DFT results

At the r²SCAN+rVV10 level, a surface O atom (bonded to 2 Hf, and to Si of the adsorbate; level with the adsorbate-free surface's top heavy atom) beside reacted SiCl4 (split into Cl3Si (on Hf and O) and Cl (on Hf)) on fluorinated (001) surface of monoclinic HfO₂ with a bridging F coverage of 7.6 nm⁻² (adsorption density 0.95 nm⁻²) (remark: one of several forms of this termination; the surface is metastable, as it has a lower form; other products may be lower) shows an internuclear distance of the oxygen-hafnium bond of 2.18 angstrom and an O(surface)-Si(adsorbate) bond distance of 1.64 angstrom.